Simulation summary

Within r²SCAN, PdHf2S4 [C2/m] is found to have a ρ of 6.77 g/cc, a ΔE vs. competing phases of 38 meV atom⁻¹ and an energy of cohesion of 5.61 eV/atom.

BiSc3(BO3)4 [C2/c] was studied in r²SCAN, where its ρ equals 4.38 g/cc and its energy of cohesion equals 6.61 eV/atom.

Within r2SCAN+rVV10, HoAsO4 [I41/a] is found to have a ρ of 7.41 g/cc and a ΔE vs. competing phases of -312 meV atom⁻¹.

Within r2SCAN+rVV10, Cs4PtSn9 [P4/nmm] is found to have a ρ of 4.90 g/cc, a ΔE vs. competing phases of 51 meV atom⁻¹ and an energy of cohesion of 3.21 eV/atom.

Sc2ZrC2Bi2 [R-3m] was studied in r2SCAN+D4, where its ρ equals 7.40 g/cc, its ΔE vs. competing phases equals 73 meV atom⁻¹ and its density of states at the Fermi level equals 0.22 per eV per atom.

BaB2O4 [Pbcn] was studied in r2SCAN+rVV10, where its ρ equals 3.83 g/cc, its ΔE vs. competing phases equals 35 meV atom⁻¹ and its energy of cohesion equals 6.66 eV/atom. When BaB2O4 (β, R3c) is measured, the density is 3.85 g/cm³ (calculated from X-ray cell, X-ray diffraction).

Within r²SCAN, Bi2Zr5O13 [P21/c] is found to have a ρ of 6.79 g/cc, a ΔE vs. competing phases of 26 meV atom⁻¹ and an energy of cohesion of 6.60 eV/atom.

Within r²SCAN, Ni4VW3O16 [P2] is found to have a ρ of 7.34 g/cc, a ΔE vs. competing phases of 32 meV atom⁻¹, an energy of cohesion of 5.80 eV/atom and a density of states at the Fermi level of 0.19 per eV per atom.

Within r²SCAN, Hf35TlSn3GeC28Sb10 [P3] is found to have a ρ of 10.71 g/cc, a ΔE vs. competing phases of 20 meV atom⁻¹, an energy of cohesion of 7.00 eV/atom and a density of states at the Fermi level of 0.17 per eV per atom.

Within r²SCAN, ErAlO3 [Pnma] is found to have a ρ of 8.05 g/cc and a ΔE vs. competing phases of -2 meV atom⁻¹.

Nb7Pb2C6 [P-3m1] was studied in r²SCAN, where its ρ equals 8.72 g/cc, its energy of cohesion equals 6.95 eV/atom and its density of states at the Fermi level equals 0.295 per eV per atom.

Within r2SCAN+D4, UO2(SeO4) [P21/c] is found to have a ρ of 5.65 g/cc and a ΔE vs. competing phases of -11 meV atom⁻¹.

BeCoAlO4 [Pnma] was studied in r²SCAN, where its ρ equals 4.64 g/cc, its ΔE vs. competing phases equals -6 meV atom⁻¹ and its energy of cohesion equals 5.88 eV/atom.

Within r²SCAN, V9Te8 [P3m1] is found to have a ρ of 6.50 g/cc, a ΔE vs. competing phases of 134 meV atom⁻¹ and an energy of cohesion of 4.01 eV/atom.

Hf3Zr3Ta2O6N2S8 [P1] was studied in r²SCAN, where its ρ equals 7.07 g/cc, its ΔE vs. competing phases equals 58 meV atom⁻¹ and its energy of cohesion equals 6.62 eV/atom.

NiPt2Ag2 [I4/mmm] was studied in r²SCAN, where its ρ equals 14.61 g/cc, its ΔE vs. competing phases equals 13 meV atom⁻¹, its energy of cohesion equals 4.42 eV/atom and its density of states at the Fermi level equals 0.47 per eV per atom.